## C₁₆H₈Br₈GaS₄Se₈ (space group C2/c, monoclinic), uniaxial strain ∥ [001]: -0.5%
HSE06+D3(BJ) results
calculated energy gap: 0.00 eV

## Sc₄Ni₃In (space group R-3m, rhombohedral)
DFT-PBEsol results
bulk modulus: 105 GPa